Crystal; Space group; Method; Electron occupation of the 5d subshell per lanthanum atom; Normalized first moment of the occupied La 5d projected density of states about E_F [eV]; Electron occupation of the 4f subshell per lanthanum atom; Normalized first moment of the occupied La 4f projected density of states about E_F [eV]; Electron occupation of the 4s subshell per gallium atom; Normalized first moment of the occupied Ga 4s projected density of states about E_F [eV]
GaLaSi2; P-3m1; r²SCAN; 2.2; -2.59; 0.2; -1.59; 1.0; -7.35